When the gas-phase reaction Si(NMe2)3(Me-amd) → Si(NMe2)3 + Me-amd (Me-amd: N,N'-dimethylacetamidinato) is calculated with PBE0-D3(BJ), the minimum Si-N distance to the leaving ligand in the reactant is 1.751 Å, the d$_{max}$(Si-N) to the leaving ligand in the reactant is 3.955 Å, the sum of Wiberg-Mayer bond orders to the leaving ligand is 0.79, the k$_{rel}$ (relaxed force constant) of the bond undergoing dissociation is 362 N/m, the net charge on the dissociating ligand in the undissociated reactant from Bader analysis is -0.80 e and the vertical bond dissociation energy, electronic energy only is 428 kJ/mol.

When the gas-phase reaction Si(OMe)3(Me-amd) → Si(OMe)3 + Me-amd (Me-amd: N,N'-dimethylacetamidinato) is calculated with PBE0-D3(BJ), the minimum Si-N distance to the leaving ligand in the reactant is 1.750 Å, the d$_{max}$(Si-N) to the leaving ligand in the reactant is 2.677 Å, the sum of Wiberg-Mayer bond orders to the leaving ligand is 0.81, the k$_{rel}$ (relaxed force constant) of the bond undergoing dissociation is 366 N/m, the net charge on the dissociating ligand in the undissociated reactant from Bader analysis is -0.76 e and the vertical bond dissociation energy, electronic energy only is 461 kJ/mol.